Simulation summary

When orthorhombic Fe$_8$Co$_3$Pt$_2$Ni$_3$ intermetallic in Amm2, #38 (+0.8% biaxial strain in the (100) plane) is calculated with PBEsol, the D(E) averaged from about 0.4 eV below to about 0.4 eV above E$_F$ is 1.033 states/eV per atom, the spin polarization near the Fermi level is -37.52 %, the maximum site-projected spin moment is 2.686 μ_B, the strain energy per atom is 1.684 meV per atom and the ⟨σ$_∥$⟩ (tension positive) is 2.794 GPa.
We ran PET-OMat-S (machine-learned potential) on rhombohedral RuCo$_3$Ni$_3$ intermetallic in R3m, #160 and found that its lowest optical-branch frequency at the BZ center (negative for an imaginary mode) is 65.90 1/cm.
When tetragonal NbTa$_2$Fe$_3$ intermetallic in P4/mmm, #123 is calculated with PBEsol, the D(E) averaged from about 0.2 eV below to about 0.2 eV above E$_F$ is 0.806 states/eV per atom, the spin polarization near the Fermi level is 62.65 %, the shear modulus (VRH average) is 68.51 GPa, the E$_{VRH}$ is 187.2 GPa, the elastic constant C$_{11}$ is 337.3 GPa and the elastic constant C$_{12}$ is 181.3 GPa.
When monoclinic Au$_2$AgK$_2$FrSb$_2$ in C2/m, #12 is calculated with r2SCAN, the calculated E$_{gap}$ is 1.07 eV.
When monoclinic Ca$_2$Pd$_6$Ga intermetallic in C2/m, #12 (+2% uniaxial strain along [100]) is calculated with r2SCAN, the atomic volume is 18.2 A^3/atom.
We ran PET-MAD-S 1.6 (machine-learned potential) on tetragonal Ba$_5$AuZn$_4$ intermetallic in P4/mmm, #123 and found that its compression modulus is 28 GPa.
We ran TM on tetragonal V$_5$Cr$_3$ intermetallic in P4/mmm, #123 and found that its D(E) averaged from about 0.2 eV below to about 0.2 eV above E$_F$ is 1.195 states/eV per atom.
When tetragonal BaNiSn$_3$ intermetallic in I4mm, #107 is calculated with TM (remark: doubtful: it includes the strain energy of another functional's geometry), the ΔH$_f$ is -0.59 eV atom⁻¹.